When F-43m SiGe with [B_Ge] = 1.5×10²¹ cm⁻³ (6.25% of Ge sites) (long-range-ordered alloy, regularly spaced neutral dopants, constrained to the pristine r2SCAN cell, no SO coupling) is calculated with HSE06 on r2SCAN geometries (remark: this method missed its lab check), the calculated change in Eg on adding as many holes to the undoped host in jellium is 0.002 eV, the m*h,opt of the undoped host at matched carrier density with jellium compensation is 0.348 mₑ and the bare plasma frequency ωp of the pristine host at equal hole density in a uniform neutralising background is 2.41 eV.
We ran LAK on r2SCAN geometries on tin-doped R3m InGaZnO4 with a dopant concentration of 1.4×10²¹ cm⁻³ (11.1% of the indium sites) (crystalline, Ga and Zn in distinct layers, ordered neutral dopants, lattice constants fixed at pristine r2SCAN values, SOC neglected) (remark: the same calculation in HSE06 missed its lab check) and found that its calculated ΔEg (undoped host, same electron density, jellium background) is 0.017 eV, its optical band gap widening (undoped host, same electron concentration, jellium background) is 1.343 eV, its electron optical effective mass (undoped host, same electron concentration, jellium background) is 0.465 mₑ and its intraband plasma frequency of the pure host at equal electron doping with a homogeneous neutralizing background is 2.01 eV.
We ran TASK on r2SCAN geometries on aluminum-doped SiGe (F-43m) with a dopant concentration of 7.3×10²⁰ atoms/cm³ (3.12% of the germanium replaced) (long-range-ordered alloy, regularly spaced neutral dopants, constrained to the pristine r2SCAN cell, no SO coupling) (remark: the same calculation in HSE06 missed its lab check) and found that its calculated change in Eg on adding as many holes to the undoped host in jellium is 0.018 eV, its m*h,opt of the undoped host at matched carrier density with jellium compensation is 0.294 mₑ and its bare plasma frequency ωp of the pristine host at equal hole density in a uniform neutralising background is 1.85 eV.
When bismuth-doped SiGe (F-43m) with a dopant concentration of 7.3×10²⁰ atoms/cm³ (3.12% of the silicon replaced) (long-range-ordered alloy, regularly spaced neutral dopants, constrained to the pristine r2SCAN cell, no SO coupling) is calculated with HSE06 on r2SCAN geometries (remark: this method missed its lab check), the calculated ΔEg (undoped host, same electron density, jellium background) is -0.026 eV, the electron optical effective mass (undoped host, same electron concentration, jellium background) is 0.358 mₑ and the intraband plasma frequency of the pure host at equal electron doping with a homogeneous neutralizing background is 1.68 eV.
We ran LAK on r2SCAN geometries on heavily tin-doped In2O3 (Ia-3) with 6.25% indium-site substitution (1.9×10²¹ cm⁻³) (charge-neutral periodic doping, site bonded to 6 oxygen atoms, cell fixed to the undoped r2SCAN lattice, dopant site symmetry -3, no spin-orbit interaction) (remark: the same calculation in HSE06 missed its lab check; another form is close in energy, and other methods may prefer it) and found that its calculated ΔEg (undoped host, same electron density, jellium background) is -0.014 eV, its optical band gap widening (undoped host, same electron concentration, jellium background) is 1.671 eV, its electron optical effective mass (undoped host, same electron concentration, jellium background) is 0.462 mₑ and its intraband plasma frequency of the pure host at equal electron doping with a homogeneous neutralizing background is 2.39 eV.
We ran r²SCAN on crystalline InGaZnO4 (R3m) containing 7.7×10²⁰ cm⁻³ of substitutional F on 1.56% of the O positions (crystal with Ga and Zn in separate layers, periodic array of neutral dopants, site beside 1 Ga and 3 Zn, at the undoped r2SCAN lattice, site symmetry 3m, no spin-orbit coupling) (remark: the same calculation in HSE06 missed its lab check; another form is close in energy, and other methods may prefer it) and found that its calculated ΔEg (undoped host, same electron density, jellium background) is -0.001 eV, its optical band gap widening (undoped host, same electron concentration, jellium background) is 1.007 eV, its electron optical effective mass (undoped host, same electron concentration, jellium background) is 0.390 mₑ and its intraband plasma frequency of the pure host at equal electron doping with a homogeneous neutralizing background is 1.65 eV.
When indium-doped SiGe (F-43m) with a dopant concentration of 8.7×10²⁰ atoms/cm³ (3.7% of the germanium replaced) (long-range-ordered alloy, regularly spaced neutral dopants, constrained to the pristine r2SCAN cell, no SO coupling) is calculated with LAK on r2SCAN geometries (remark: the same calculation in HSE06 missed its lab check), the calculated change in Eg on adding as many holes to the undoped host in jellium is 0.018 eV, the m*h,opt of the undoped host at matched carrier density with jellium compensation is 0.343 mₑ and the bare plasma frequency ωp of the pristine host at equal hole density in a uniform neutralising background is 1.87 eV.
When β-Ga2O3 (space group C2/m) doped with 3.2×10²¹ cm⁻³ Sn (8.33% substitution on the Ga sublattice) (periodic neutral impurity centers of C1h symmetry, 6 O in the first coordination shell, pristine r2SCAN lattice vectors, non-SOC calculation) is calculated with TASK on r2SCAN geometries (remark: the same calculation in HSE06 missed its lab check), the calculated ΔEg (undoped host, same electron density, jellium background) is -0.112 eV, the optical band gap widening (undoped host, same electron concentration, jellium background) is 1.733 eV, the electron optical effective mass (undoped host, same electron concentration, jellium background) is 0.593 mₑ and the intraband plasma frequency of the pure host at equal electron doping with a homogeneous neutralizing background is 2.72 eV.